| compound | symmetry | case | theory | remark | result |
|---|---|---|---|---|---|
| InGaO2 | - | sheet | PBE | doubtful | E$_{vac}$ − E$_{CBM}$ 6.56 eV |
| HfPbSe$_2$Te$_2$ | - | isolated sheet | HSEsol | - | calculated VBM–CBM gap 0.00 eV |
| ScMgBiSb | P4/nmm | - | PBE | - | near-Fermi-level density of states (DOS, window half-width ≈ 0.2 eV) 0.591 states/eV per atom |
| L10 PtPd | P4/mmm, no. 123 | biaxially strained by -1.5% in the (001) plane | MACE-MPA-0 (machine-learned potential) | - | E(ε) − E(0) 4.751 meV/atom; mean biaxial stress (tension positive) -3.439 GPa |
| HfTiGe$_2$ | R$\bar{3}$m, no. 166 | - | PET-OMat-S (machine-learned potential) | - | compression modulus 106 GPa |
| H | Cmmm, no. 65 | [010]–[100] shear strain: +0.75% | PET-OMAD-S+D3(BJ) (machine-learned potential) | doubtful: it relaxed to a cell whose proportions differ from the given one's by over 8% | E(ε) − E(0) -0.002 meV/atom; σ$_{shear}$ 0.000 GPa |
| GaAl$_2$N$_3$ | P3m1, no. 156 | +3% uniaxial deformation along [0001], cell otherwise fixed | SevenNet-0 (machine-learned potential) | - | E(ε) − E(0) 11.53 meV/atom; uniaxial stress (+ tensile, − compressive) 10.98 GPa |
| LiLaW2Se8 | I-4 | - | r2SCAN | - | calculated VBM–CBM gap 0.58 eV |